Simulation summary

| formula | space group | case | theory | remark | result |
|---|---|---|---|---|---|
| the reaction Al(CH3)3* → Al(CH3)2* + CH3* on Al-terminated θ-CuAl2(001) precovered with 2.2 hfac per nm² | - | 1.83 nm² cell, hfac: hexafluoroacetylacetonate | r2SCAN+rVV10//rev-vdW-DF2 | the same calculation in rev-vdW-DF2 missed its lab check on clean surfaces' barriers; the layer rearranges into a lower form than its reference; the surface itself rearranges; the layer has a lower arrangement that the search missed; counts from the reactant's rearranged layer; the search may have missed a lower arrangement of the layer | activation energy of the reverse reaction from the separately adsorbed products 1.06 eV |
| diamond-cubic Ge | - | Ag substitutional, at the measured lattice, charge -2, spin 1/2, about Cs symmetry, nucleus: Ge with 4 Ge at 2.45 to 2.46 Å, 6.09 Å from the atom with the most spin, mean of 2 alike | r2SCAN on HSE06 geometries | probably depends on the cell's size; sensitive to the k-mesh; the isotropic part lacks core polarization | ⁷³Ge isotropic HF parameter a -13.6 MHz; ⁷³Ge anisotropic hf coupling A_aniso (A∥ = A_iso + 2A_aniso) -1.87 MHz |
| perovskite (SrTiO3)_8 containing 4 Sr-site Bi and 4 Ti-site Sc | - | one quasi-random cell, stress-free, space group Cc, pseudocubic axes a ≤ b ≤ c | r2SCAN+rVV10 | not checked against measurements; the cell is polar, so this may be a frozen ferroelectric's response; omits the quantum motion that keeps real SrTiO3 non-polar; includes local shifts around the defects | P_ion (formal charges) 47.2 μC/cm2 |
| Ge,Sn-codoped polar orthorhombic ZrO2 (Pca2₁) with 3.12% Ge and 3.12% Sn on the cation sites | - | stress-free, one quasi-random Zr30GeSnO64 cell, lowest unconstrained path found for polarization reversal in 32 formula units | HSE06 on r2SCAN+rVV10 geometries | - | calculated band gap (at the transition state) 5.58 eV |
| amorphous In-Ga-Zn oxide (In:Ga:Zn = 5:1:6) | - | Zn atom (bonded to 4 O; 3.15 Å from the defect) at an O vacancy with one H 3.2 Å away (charge -1; as H on metal; the missing O was bonded to 1 In, 1 Ga and 1 Zn; the metals nearest to the vacant site are In at 1.7 Å, In at 2.0 Å, In at 2.3 Å, Zn at 2.3 Å and Zn at 3.7 Å) | LAK on r2SCAN geometries | such values missed their lab check; a learned potential made the glass; the structure isn't a minimum in HSE06; metals trap two of the electrons, and in HSE06 such forms are almost never as stable as charge +1 | C_Q (e²qQ/h) of ⁶⁷Zn 42.6 MHz |
| the gas-phase dissociative electron attachment e⁻ + S(NHMe)(NEtMe) → S(NEtMe)⁻ + NHMe | - | - | ωB97M-V//ωB97X-D3(BJ) | not checked against measurements | thermodynamic energy threshold E_thr at 0 K 1.05 eV |
| reaction SiH(SiH3)2-SiH3 + OH⁻ (Si-Si cleavage, aqueous, Si cluster model) | - | 4 further explicit waters, etchant at 1 mol/L, associative path | ωB97M-V/SMD//B3LYP-D4 | this method missed its lab check | ΔG(separated reactants → reactant complex) at 25 °C 29.0 kJ mol⁻¹; Gibbs free energy of the first transition state (Si-O bond formation) relative to the separated reactants at 25 °C 46.0 kJ mol⁻¹; Gibbs free energy of the first intermediate (adduct) relative to the separated reactants at 25 °C 37.9 kJ mol⁻¹; Gibbs free energy of TS2 (Si–Si bond cleavage) relative to the separated reactants at 25 °C 57.3 kJ mol⁻¹; free energy of intermediate 2, with the bond cleaved and a new group on the centre, relative to the isolated reactants at 25 °C 46.9 kJ mol⁻¹; free energy of the third activated complex (H transfer) relative to the sum of the individual reactant free energies at 25 °C 47.4 kJ mol⁻¹ |
| monoclinic-phase (001) HfO2 on top of a-SiO2 | - | Si atom (bonded to 1 H at 1.46 Å and 3 O at 1.60 to 1.62 Å; bonded to the added H; 2.7 Å into the amorphous SiO2 from the interface) at interstitial H (charge -1; 4.1 Å into the amorphous SiO2 from the interface) in a stack | PBEsol ΔSCF on HSE06 geometries | atoms' shifts narrowly missed their lab check; one small model of the interface; the frozen core made Si's shifts 12% too large in test molecules | Si 2p core-level shift relative to the same atom in the defect-free structure -0.66 eV; initial-state component of the Si 2p CLS vs. the same atom in the defect-free cell -0.75 eV; final-state contribution to the Si 2p core-level shift relative to the same atom without the defect 0.09 eV |
| Ga2O3 in the amorphous state | - | O atom (bonded to 3 Ga at 1.83 to 2.08 Å), defect-free, quenched sample 8 | r2SCAN meta-GGA | such values missed their lab check; a learned potential made the glass; the sign means little, as η is near 1 | ¹⁷O quadrupolar coupling constant C_Q -5.24 MHz; quadrupolar asymmetry 0.95 |
| α-cristobalite SiO2(101) with 4.9 single silanols per nm² | - | band of the O-H stretch of weakly hydrogen-bonded OH bonded to Si and Sn (one mode per cell) at the reacting site after the step Sn-O-H* + HfCl4 → Sn-O-HfCl3* + HCl (earlier: SnCl4 binds at O-H and loses Cl as HCl, then H2O replaces the grafted group's Cl with OH, releasing HCl (three times)), 1.6 nm² cell | r2SCAN+rVV10 | such values missed their lab check in r2SCAN+rVV10; the product may have lower forms; rough for a hydrogen-bonded group | Morse-estimated fundamental ν_01 3292 cm^-1 |
| YAG (Y3Al5O12) | - | Sr-for-Al substitution, on the 16a site with 6 O neighbours at a mean 1.92 Å, in the growth that favours it most, with chemical potentials relative to the elements of -5.14 eV for Sr and -6.85 eV for Al | r2SCAN with HSE06 band edges | not converged with the cell's size; not checked against measurements | formation energy in the +1 charge state with the Fermi level at the valence band maximum 3.78 eV; formation energy in the -1 charge state with the Fermi level at the valence band maximum 5.38 eV; energy of defect formation with the Fermi level at the gap centre 2.26 eV |
| the aqueous cleavage of the Si-O bond of Si(CH=CH2)(CH3)2-OSiH3 (a cluster model of a silylated oxide or low-k film) by water | - | 3 further explicit waters, in pure water, direct path with no adduct | B3LYP-D4/C-PCM | this method missed its lab check | free energy rise between the two structures that determine the ωB97M-V barrier (25 °C) 148.9 kJ mol⁻¹ |
| a shorted capacitor of wurtzite Zn0.67Mg0.33O (0001) between Al-ended RhAl(001) electrodes | - | 8 cation planes thick, ordered alloy with zigzag chains of the rarer cation, CsCl-type RhAl strained to fit the film, single domain | RPBE on r2SCAN+rVV10 geometries | not checked against measurements; the electrode is strained by up to 5.8%; an interface reacted; a band edge is near the Fermi level in r2SCAN+rVV10, so carriers may spill into the film | out-of-plane electric field E_z inside the film (negative if antiparallel to P) 2.9 MV/cm |
| zinc-blende GaP | F-43m | Si–Si defect pair (Si_Ga–Si_Ga), charge +1, spin 1/2, about C2v symmetry, nucleus: P with 1 Si at 2.27 Å and 3 Ga at 2.37 to 2.39 Å, 2.27 Å from the atom with the most spin, mean of 2 alike | r2SCAN on HSE06 geometries | - | net unpaired spin inside the atomic Voronoi polyhedron 0.071 electrons |
| hydroxylated monoclinic HfO2(-111), with 2.3 terminal OH, 2.3 bridging OH and 2.3 H2O per nm² | - | N atom (in C6H18N3Zr; bonded to 2 C and Zr, and to Hf of the surface) of the adsorbed product of the step O-H* + Zr(NMe2)4 → O-Zr(NMe2)3* + HNMe2, coverage 0.76 per nm² | r2SCAN+rVV10 | the product may have lower forms | N-C bond length (min) 1.46 angstrom; longest N-C bond distance 1.48 angstrom; N-Zr bond distance 2.19 angstrom; adsorbate–substrate bond distance d(N–Hf) 2.44 angstrom; vertical distance above the highest heavy atom of the adsorbate-free surface 0.5 angstrom |
| NH2/NH-terminated β-Si3N4(0001) (6.0 NH2 nm⁻², 6.0 NH nm⁻²) | - | band of the antisymmetric N-H stretch of NH2 bonded to Hf (the lower in wavenumber of 2 such; one mode per cell) at the reacting site before the step N-HfCl(NH2)2* + NH3 → N-Hf(NH2)3* + HCl (earlier: HfCl4 binds at N-H and loses Cl as HCl, then NH3 replaces the grafted group's Cl with NH2, releasing HCl (twice)), 1.5 nm² cell | rev-vdW-DF2 | not checked against measurements | infrared intensity per cell for polarization perpendicular to the surface 0.2 km/mol |